Calculated properties

At the DFT (r2SCAN) level, Li2Co2TeO6 (C2/m) shows a largest spin moment on one atom of 2.660 μB.
At the DFT (PBEsol) level, wurtzite-derived zinc silicon nitride shows a hole mass (harmonic mean over directions) of 1.185 m_e.
According to HSE12s, trigonal Ta$_{3}$Mn$_{5}$Co$_{3}$Zn (P3m1, No. 156) has a net moment of 1.63 μB/atom.
According to BEEF-vdW, rhombohedral LaCdPS (R$\bar{3}$m, No. 166) has a mean electron mass of 0.19 m_e.
According to rVV10, C4Cl3CoO4Si (R3) has an energy of formation of -0.97 eV/atom.
According to DFT (r2SCAN), orthorhombic Ti$_{3}$Ir$_{2}$NiPb$_{2}$Si (Amm2, No. 38) has a density of states within about 0.2 eV of the Fermi level of 0.652 states/eV per atom.
At the N12 level, monoclinic C$_{2}$H$_{8}$ZnN$_{2}$O$_{4}$Te$_{2}$ (P2$_{1}$/c, No. 14) (at p = 8 GPa) (remark: doubtful) shows a mean electron mass of 0.97 m_e.
At the mBEEF level, tetragonal LaOs$_{2}$Zn$_{2}$C (P4/mmm, No. 123) shows an energy of formation of -0.13 eV/atom.